Calculated properties

Compound & Space group & Theory & Remark & Result \\
\hline
Li$_{3}$In & P2$_{1}$/m, #11 & DFT (PBE) & - & volume 18.8 Å³ per atom \\
LaGdCoAlO6 & P-1 & r2SCAN+U & - & formation enthalpy -3.10 eV per atom \\
CaGa$_{2}$O$_{4}$ (calcium gallate) & P2$_{1}$/c, #14 & DFT (r2SCAN) & - & ρ 4.37 g/cm3; formation energy ΔE$_{cp}$ relative to the most competing phases 1 meV atom⁻¹; cohesive energy (E$_{coh}$) 5.19 eV per atom \\
RbLiSb$_{2}$O$_{6}$ & R$\bar{3}$, #148 & r2SCAN+rVV10 & - & magnetization M 0.00 μB/atom \\
SrTi$_{2}$O$_{4}$ & Cmcm, #63 & DFT (r2SCAN) & - & volume 11.4 Å³ per atom \\
Tl2Cd2Te3 & I-4m2 & DFT (r2SCAN) & - & magnetization M 0.00 μB/atom \\
AgAuIn$_{2}$Se$_{4}$ & Pc, #7 & r2SCAN+rVV10 & - & rigidity modulus 11 GPa; elastic modulus (E) 29 GPa \\
Ca$_{2}$Ni$_{3}$F$_{12}$ & R$\bar{3}$, #148 & PBE+U & the magnetic order is undecided & magnetization M 0.24 μB/atom \\
Ac$_{2}$CuO$_{4}$ & I4/mmm, #139 & DFT (r2SCAN) & - & theoretical lowest direct bandgap 0.38 eV \\
RbCl3 & P6222 & DFT (r2SCAN) & - & ρ 2.52 g/cm3; formation energy ΔE$_{cp}$ relative to the most competing phases 116 meV atom⁻¹; cohesive energy (E$_{coh}$) 2.26 eV per atom \\
Li$_{4}$Mn$_{5}$O$_{9}$ & P1, #1 & DFT (r2SCAN) & - & magnetization M 1.17 μB/atom \\
V$_{2}$H (divanadium hydride) & P4$_{2}$, #77 & DFT (r2SCAN) & - & volume 9.7 Å³ per atom \\